{"formula": "triclinic C14H15Cl2NS", "sg": "P-1, No. 2", "xc": "r2SCAN+rVV10", "second-order elastic constant C45 [GPa]": 0.5, "second-order elastic constant C46 [GPa]": 0.3, "second-order elastic constant C56 [GPa]": -0.1}
{"formula": "C8H8CdN6S2", "sg": "P21/c", "xc": "r2SCAN+rVV10", "second-order elastic constant C46 [GPa]": 0.2}
{"formula": "tetragonal In2Se4Sr", "sg": "I422, No. 97", "xc": "r2SCAN+rVV10", "magnitude of the In quadrupole coupling constant [MHz]": 56.2, "highest NQR transition frequency for In [MHz]": 9.12, "EFG Vzz (Se) [×10²¹ V/m²]": -22.8, "EFG asymmetry parameter η at the Se site": 0.17}
{"formula": "monoclinic AlLi2O4Rh", "sg": "C2/m, No. 12", "xc": "DFT (r2SCAN)", "non-SOC r2SCAN band gap [eV]": 2.02}
{"formula": "tetragonal Au3Ni", "sg": "I4/mmm, No. 139", "xc": "DFT (r2SCAN)", "size of the spin moment per nickel atom with spin-orbit interaction included [μ_B]": 0.54}
{"formula": "rock-salt terbium arsenide", "xc": "DFT (r2SCAN)", "DOS(EF) [per eV per atom]": 0.083}
{"formula": "rhombohedral CaNiO3", "sg": "R-3c, No. 167", "xc": "r2SCAN+U", "real part of the dielectric constant at a wavelength of 633 nm": 2.4, "imaginary part of the relative permittivity at 633 nm": 8.3}
{"formula": "rhombohedral ErNb6Sn5", "sg": "R-3m, No. 166", "case": "119Sn Mössbauer resonance", "xc": "DFT (r2SCAN)", "mean isomer shift δ with respect to CaSnO3 or SnO2 [mm/s]": 1.73}
{"formula": "monoclinic CoLi4O6Sn", "sg": "C2, No. 5", "xc": "hybrid DFT (HSE06)", "computed lowest direct bandgap [eV]": 3.30, "bandgap calculated with spin–orbit coupling (SOC) [eV]": 3.14}
{"formula": "tetragonal Au2Pd5Ti", "sg": "I4/mmm, No. 139", "xc": "DFT (r2SCAN)", "volume [Å³ per atom]": 16}
{"formula": "hexagonal AuBa3Ge2In3", "sg": "P-62m, No. 189", "xc": "hybrid DFT (HSE06)", "computed band-gap energy [eV]": 0.0}
{"formula": "orthorhombic Fe2OS2Sr", "sg": "Pmmn, No. 59", "xc": "DFT (r2SCAN)", "Fe 3d orbital occupancy per atom": 6.4, "occupied Fe 3d band center relative to the valence band maximum [eV]": -3.45, "O 2p orbital occupancy per atom": 5.2, "occupied O 2p band center relative to the valence band maximum [eV]": -4.98, "S 3p orbital occupancy per atom": 5.1, "occupied S 3p band center relative to the valence band maximum [eV]": -4.29}
{"formula": "NaAg2Bi3S6", "sg": "C2/m", "xc": "r2SCAN shifted to the HSE06 gap", "computed absorption onset relative to the band gap [eV]": 0.70, "direct absorption onset at α = 10 μm⁻¹ [eV]": 2.41, "α_direct at λ = 589 nm [per μm]": 1.9, "maximum theoretical PV efficiency for a 0.5-micrometer-thick absorber (direct absorption only) [%]": 12.7}
{"formula": "CaNiRhP2", "sg": "I-4m2", "xc": "DFT (r2SCAN)", "worst-axis ρ0λ [×10⁻¹⁶ Ω m²]": 26.3}
{"formula": "cubic GaLiO8Rh4", "sg": "F-43m, No. 216", "xc": "r2SCAN + SOC", "magnitude of the valence-band spin splitting [meV]": 0.00, "energy separation of the spin-split conduction bands [meV]": 0.00}
{"formula": "monoclinic AgBi3O6", "sg": "P2_1/c, No. 14", "xc": "DFT (r2SCAN)", "CBM effective mass [mₑ]": 1.10}
{"formula": "hexagonal Ni7Sc", "sg": "P-6m2, No. 187", "xc": "DFT (r2SCAN)", "worst-axis ρ0λ [×10⁻¹⁶ Ω m²]": 13.5, "spin polarization of the current [%]": 21}
{"formula": "Li2FeF5", "sg": "Cmcm", "xc": "r2SCAN+U", "energy separation to the next conduction band of the same spin [eV]": 0.00, "hole effective mass mh* [mₑ]": 16, "DOS effective mass m*_DOS (holes) [mₑ]": 12, "valence band effective density of states Nv at 300 K [per cm³]": 1.1e+21, "energy separation to the next valence band of the same spin [eV]": 0.00}
{"formula": "triclinic As8Ga9N", "sg": "P1, No. 1", "xc": "DFT (r2SCAN)", "Ga 4s orbital occupancy per atom": 1.0, "occupied Ga 4s band center relative to the valence band maximum [eV]": -7.12, "Ga 4p orbital occupancy per atom": 1.7, "occupied Ga 4p band center relative to the valence band maximum [eV]": -4.23, "As 4s orbital occupancy per atom": 1.4, "occupied As 4s band center relative to the valence band maximum [eV]": -11.06}
{"formula": "orthorhombic Co2FePt5", "sg": "Pbam, No. 55", "xc": "DFT (r2SCAN)", "average QTAIM atomic volume of Fe [Å3]": 9.7, "average QTAIM atomic volume of Co [Å3]": 10.0, "average QTAIM atomic volume of Pt [Å3]": 16.6}
{"formula": "orthorhombic FeIrSc", "sg": "Imma, No. 74", "xc": "DFT (r2SCAN)", "unscreened Drude plasma energy [eV]": 4.12, "lowest principal unscreened plasma frequency [eV]": 3.95, "−ε1/ε2 at 633 nm": 0.01, "absorptance averaged over the solar spectrum in the opaque limit [%]": 41, "T_lum (film thickness 10 nm) [%]": 19, "hyperbolic bandwidth [eV]": 0.00}
{"formula": "Rh3Ga5", "sg": "P-1", "xc": "DFT (r2SCAN)", "second-order elastic constant C45 [GPa]": -8.9, "second-order elastic constant C46 [GPa]": 2.6, "second-order elastic constant C56 [GPa]": -9.5}
{"formula": "tetragonal AsCa2Ni4Sb3", "sg": "P-4m2, No. 115", "xc": "DFT (r2SCAN)", "absorptive part of the interband relative permittivity at 3 eV": 7.9, "absorptive part of the interband relative permittivity at 5 eV": 7.4}
{"formula": "orthorhombic ClF2NaO2", "sg": "Cmcm, No. 63", "xc": "DFT (r2SCAN)", "minimum Cl–O interatomic distance [Å]": 1.43, "minimum Cl–F interatomic distance [Å]": 1.99, "minimum Na–F interatomic distance [Å]": 2.26}
{"formula": "orthorhombic MgPtSi", "sg": "Pnma, No. 62", "xc": "DFT (r2SCAN)", "second-order elastic constant C44 [GPa]": 44.8, "second-order elastic constant C55 [GPa]": 45.0, "second-order elastic constant C66 [GPa]": 21.6}
{"formula": "triclinic BaCo4InO7", "sg": "P1, No. 1", "xc": "hybrid DFT (HSE06)", "computed lowest direct bandgap [eV]": 1.89}
{"formula": "cubic Cs2F6InRb", "sg": "Fm-3m, No. 225", "xc": "DFT (r2SCAN)", "ΔE_hull [meV per atom]": 0.0, "E_coh [eV/atom]": 3.97, "calculated density [g cm⁻³]": 4.55}
{"formula": "tetragonal Cl2O5Ra3Y2", "sg": "I4/mmm, No. 139", "xc": "r2SCAN shifted to the HSE06 gap", "direct absorption onset at α = 1 μm⁻¹ [eV]": 5.80, "computed absorption onset relative to the band gap [eV]": 0.61, "direct absorption onset at α = 10 μm⁻¹ [eV]": 6.22, "α_direct at λ = 589 nm [per μm]": 0.00, "maximum theoretical PV efficiency for a 0.5-micrometer-thick absorber (direct absorption only) [%]": 0.0}
{"formula": "orthorhombic Pr2S5U", "sg": "Pnma, No. 62", "xc": "DFT (r2SCAN)", "G-modulus [GPa]": 40.5, "Young's modulus E [GPa]": 103, "negative ratio of transverse to axial strain": 0.27, "calculated density [g cm⁻³]": 6.07, "K [GPa]": 75.2, "universal anisotropy index A^U": 0.09}
{"formula": "Li5Fe2(CO3)2(PO4)2", "sg": "P1", "xc": "r2SCAN+U shifted to the HSE06 gap", "refractive index at 589 nm nearly normal to the ac plane": 1.66, "589 nm refractive index along an indicatrix axis inclined at 15° to a": 1.73, "RI at 589 nm (10° from the c axis)": 1.79}
{"formula": "monoclinic B2Co2Y", "sg": "C2/c, No. 15", "xc": "DFT (r2SCAN)", "magnetic moment per atom [Bohr magnetons per atom]": 0.0}
{"formula": "triclinic Cl8Ge2MnNa", "sg": "P-1, No. 2", "xc": "r2SCAN+U+rVV10 shifted to the HSE06 gap", "refractive index extrapolated to infinite wavelength": 2.36, "high-frequency dielectric constant": 5.58, "refractive index at 589 nm": 1.69, "double refraction at long wavelengths": 0.775, "birefringence at 589 nm": 0.705, "direct absorption onset at α = 1 μm⁻¹ [eV]": 1.24}